DFT results

Q: What does PBEsol give for Ni (No. 225) (under uniaxial tension along [111], all other stress components relaxed)?
A: The distance between the Ni-Ni neighbours that the load stretches most (at 12.5% tensile strain) is 2.644 Å.